Calculations on the ligand transfer O* + SiF4 → O-SiF3* + F*, which hands F to a top Hf atom (originally bonded to 6 O) on pristine monoclinic HfO₂(1̄11) (1.31 nm² cell) with r2SCAN+rVV10 (remark: the saddle covers only a later part of the step) yield a F-Hf distance at the transition state (a bond that the reaction forms) of 2.00 Å, a Si-O distance at the transition state (a bond that the reaction forms) of 1.60 Å, a Si-F distance at the transition state (a bond that the reaction breaks) of 2.28 Å and a lower bound on the transition state's imaginary frequency of 130 cm-1.